Simulation summary

We ran r2SCAN+rVV10 on PtIn₂ (Fm3̄m) and found that its theoretical density is 10.89 g/cc, its formation energy ΔEcp relative to the most competing phases is -39 meV per atom, its atomization energy per atom is 4.39 eV atom⁻¹ and its density of states at the Fermi level is 0.36 per eV per atom. In experiments on PtIn2 (Fm-3m), the density is 10.94 g/cm³ (damiaoite).
When Co₂Ni₃Al₄ (C2/m) is calculated with DFT-r2SCAN, the theoretical density is 6.36 g/cc, the formation energy ΔEcp relative to the most competing phases is 17 meV per atom, the atomization energy per atom is 4.75 eV atom⁻¹ and the density of states at the Fermi level is 0.38 per eV per atom.
We ran DFT-r2SCAN on Na3VO4 (P-421c) (no spin) and found that its theoretical density is 3.00 g/cc and its atomization energy per atom is 4.71 eV atom⁻¹. As measured, Na3VO4 (cubic) has a density of 2.722 g/cm³.
We ran DFT-r2SCAN on Na₂SO₃ (P3̄) and found that its theoretical density is 2.69 g/cc, its formation energy ΔEcp relative to the most competing phases is 69 meV per atom and its atomization energy per atom is 4.08 eV atom⁻¹. Measurements on it find a density of 2.633 g/cm³ (given as specific gravity) and a cohesive energy of 2364 kJ/mol (enthalpy of atomisation at 298.15 K).
When YPd₂P₂ (I4/mmm) is calculated with DFT-r2SCAN, the theoretical density is 7.34 g/cc, the formation energy ΔEcp relative to the most competing phases is 46 meV per atom, the atomization energy per atom is 4.84 eV atom⁻¹ and the density of states at the Fermi level is 0.24 per eV per atom.
We ran r2SCAN+rVV10 on BaLuInSe4 (Pnma) and found that its theoretical density is 6.50 g/cc and its atomization energy per atom is 4.62 eV atom⁻¹.
When LaZrPt (P4/nmm) is calculated with DFT-r2SCAN, the theoretical density is 9.08 g/cc, the formation energy ΔEcp relative to the most competing phases is -39 meV per atom, the atomization energy per atom is 6.01 eV atom⁻¹ and the density of states at the Fermi level is 0.78 per eV per atom.
When MgZrIr₂Sb₂ (I4̄2d) is calculated with DFT-r2SCAN, the theoretical density is 9.89 g/cc, the atomization energy per atom is 5.19 eV atom⁻¹ and the density of states at the Fermi level is 0.455 per eV per atom.
When Ca₃NiCu₂ (C2/c) is calculated with DFT-r2SCAN, the theoretical density is 3.71 g/cc, the formation energy ΔEcp relative to the most competing phases is 15 meV per atom, the atomization energy per atom is 3.21 eV atom⁻¹ and the density of states at the Fermi level is 0.40 per eV per atom.
We ran r2SCAN+rVV10 on Ag2HgSnS4 (Pmn21) and found that its theoretical density is 5.67 g/cc, its formation energy ΔEcp relative to the most competing phases is 17 meV per atom and its atomization energy per atom is 3.15 eV atom⁻¹. As measured, Ag2HgSnS4 (orthorhombic) has a density of 5.774 g/cm³ (calculated from lattice parameters, X-ray).
When Ce₄H(NH₂)₃N₄ (Pm) (non-spin-polarized) is calculated with r2SCAN+rVV10, the theoretical density is 5.63 g/cc and the atomization energy per atom is 4.71 eV atom⁻¹.
When NaGdCu₂P₂ (P3̄m1) is calculated with DFT-r2SCAN, the theoretical density is 5.64 g/cc, the formation energy ΔEcp relative to the most competing phases is -22 meV per atom, the atomization energy per atom is 4.11 eV atom⁻¹ and the density of states at the Fermi level is 0.11 per eV per atom.
When Mo₂ReSi₆ (Immm) is calculated with DFT-r2SCAN, the theoretical density is 7.63 g/cc, the atomization energy per atom is 5.60 eV atom⁻¹ and the density of states at the Fermi level is 0.25 per eV per atom.
When ScPd₃ (P6₃/mmc) is calculated with DFT-r2SCAN, the theoretical density is 9.56 g/cc, the atomization energy per atom is 4.92 eV atom⁻¹ and the density of states at the Fermi level is 0.286 per eV per atom.
When RbCu₅S₃ (Aem2) (non-spin-polarized) is calculated with DFT-r2SCAN, the theoretical density is 5.48 g/cc and the atomization energy per atom is 3.64 eV atom⁻¹.
We ran r2SCAN+rVV10 on InAsO₄ (P2₁/c) and found that its theoretical density is 6.58 g/cc and its atomization energy per atom is 4.43 eV atom⁻¹.
We ran DFT-r2SCAN on Zr3Pb2H4 (I4/mmm) and found that its theoretical density is 8.93 g/cc, its formation energy ΔEcp relative to the most competing phases is 92 meV per atom, its atomization energy per atom is 3.97 eV atom⁻¹ and its density of states at the Fermi level is 0.42 per eV per atom.
We ran r2SCAN+rVV10 on AgBiCr2O8 (I-4) and found that its theoretical density is 6.20 g/cc, its formation energy ΔEcp relative to the most competing phases is -31 meV per atom and its atomization energy per atom is 4.58 eV atom⁻¹.
We ran r2SCAN+rVV10 on Ca(OH)I (Pnma) and found that its theoretical density is 3.47 g/cc, its formation energy ΔEcp relative to the most competing phases is 19 meV per atom and its atomization energy per atom is 4.23 eV atom⁻¹.
We ran DFT-r2SCAN on Y₂Ru₂Al (Immm) and found that its theoretical density is 6.75 g/cc, its formation energy ΔEcp relative to the most competing phases is -10 meV per atom, its atomization energy per atom is 5.39 eV atom⁻¹ and its density of states at the Fermi level is 0.70 per eV per atom.
When MgBH₂F₂(BF₄) (P1) is calculated with DFT-r2SCAN, the theoretical density is 2.11 g/cc, the formation energy ΔEcp relative to the most competing phases is 74 meV per atom and the atomization energy per atom is 4.67 eV atom⁻¹.
We ran DFT-r2SCAN on Pr2Y2O4S3 (Amm2) and found that its theoretical density is 5.14 g/cc and its formation energy ΔEcp relative to the most competing phases is 24 meV per atom.
We ran r2SCAN+rVV10 on Hf2ReAl (Fm-3m) and found that its theoretical density is 13.24 g/cc, its formation energy ΔEcp relative to the most competing phases is 77 meV per atom, its atomization energy per atom is 6.68 eV atom⁻¹ and its density of states at the Fermi level is 0.33 per eV per atom.
We ran DFT-r2SCAN on Hf₂SiO₆ (I4₁/a) and found that its theoretical density is 8.64 g/cc and its atomization energy per atom is 7.30 eV atom⁻¹.
We ran DFT-r2SCAN on NaIrS₂ (R3̄m) and found that its theoretical density is 6.53 g/cc, its formation energy ΔEcp relative to the most competing phases is 16 meV per atom and its atomization energy per atom is 4.38 eV atom⁻¹.
When RbOH (Pnma) is calculated with DFT-r2SCAN, the theoretical density is 3.61 g/cc, the formation energy ΔEcp relative to the most competing phases is -194 meV per atom and the atomization energy per atom is 3.38 eV atom⁻¹. Experimentally, RbOH (P21/m) has a density of 3.203 g/cm³ (284 K).
When GdNi (Cmcm) is calculated with DFT-r2SCAN, the theoretical density is 8.81 g/cc, the formation energy ΔEcp relative to the most competing phases is -26 meV per atom, the atomization energy per atom is 4.65 eV atom⁻¹ and the density of states at the Fermi level is 0.69 per eV per atom. As measured, GdNi (Cmcm) has a density of 8705 kg/m³ (CrB type, polycrystal).
We ran DFT-r2SCAN on ReSi2 (I4/mmm) and found that its theoretical density is 10.29 g/cc, its formation energy ΔEcp relative to the most competing phases is 238 meV per atom, its atomization energy per atom is 5.72 eV atom⁻¹ and its density of states at the Fermi level is 0.40 per eV per atom. Measurements on ReSi2 (I4/mmm) find a density of 10.71 g/cm³ (tetragonal, MoSi2 type).
We ran DFT-r2SCAN on MnCu5Be2 (I4/mmm) and found that its theoretical density is 7.42 g/cc, its atomization energy per atom is 3.85 eV atom⁻¹ and its density of states at the Fermi level is 0.262 per eV per atom.
When Ba₁₆Mn₁₆O₄₁ (C2/m) is calculated with r2SCAN+U, the theoretical density is 6.09 g/cc, the formation energy ΔEcp relative to the most competing phases is 34 meV per atom and the density of states at the Fermi level is 0.09 per eV per atom.
When Gd2CI (R-3m) is calculated with DFT-r2SCAN, the theoretical density is 7.92 g/cc, the formation energy ΔEcp relative to the most competing phases is 15 meV per atom, the atomization energy per atom is 5.12 eV atom⁻¹ and the density of states at the Fermi level is 0.24 per eV per atom.
We ran DFT-r2SCAN on NpGe₃ (P4/mmm) and found that its theoretical density is 9.75 g/cc, its atomization energy per atom is 4.36 eV atom⁻¹ and its density of states at the Fermi level is 0.615 per eV per atom.